First-principles data

DFT-LDA gives a P$_{\mathrm{Se}}$ center in Cu$_3$MoSe$_4$ in P$\bar{4}$3m, No. 215 (1 in every 16 substituted) a density of states within about 0.4 eV of the Fermi energy of 0.664 states/eV per atom.
BEEF-vdW predicts that a Cu$_{\mathrm{Al}}$ center in B20 AlPt (1 in every 16 substituted) has a density of states within about 0.4 eV of the Fermi energy of 0.310 states/eV per atom.
r2SCAN+SOC predicts that a Si$_{\mathrm{Ga}}$ center in GaCa$_5$Ge$_2$ in I4/mcm, No. 140 (1 in every 4 substituted) (remark: doubtful: the average over energy may be far from the value at the Fermi level itself, and can even change the other way) has a density of states within about 0.4 eV of the Fermi energy of 0.542 states/eV per atom.
HSE06 hybrid DFT gives a V$_{\mathrm{Ru}}$[0] center in Al$_3$Co$_2$Ru in P4/mmm, No. 123 (24-atom supercell) a density of states within about 0.4 eV of the Fermi energy of 0.169 states/eV per atom.
rVV10 gives a P$_{\mathrm{S}}$ center (next to 3 Hf) in Pt$_2$HfS$_2$Se$_4$ in P3m1, No. 156 (1 in every 8 substituted) a density of states within about 0.4 eV of the Fermi energy of 0.174 states/eV per atom.
DFT (PBEsol) gives ScTeSe in Cmcm, No. 63 a density of states within about 0.4 eV of the Fermi energy of 0.321 states/eV per atom, a G$_{VRH}$ of 19.99 GPa, an aggregate Young's modulus Y (VRH) of 52.37 GPa and a polycrystalline Poisson's ratio ν (Hill average) of 0.310.
TPSS gives an Ir$_{\mathrm{Sc}}$[0] center in C15 Ir$_2$Sc (24-atom supercell) a density of states within about 0.4 eV of the Fermi energy of 0.903 states/eV per atom.
r2SCAN+rVV10 gives a Mn$_{\mathrm{W}}$ center (next to 6 Mo and 2 W) in Mo$_7$W$_5$ in C2/m, No. 12 (1 in every 15 substituted) a density of states within about 0.4 eV of the Fermi energy of 0.514 states/eV per atom, a spin polarization near E$_F$ of 6.23 % and a maximum local spin moment of 3.338 μ_B.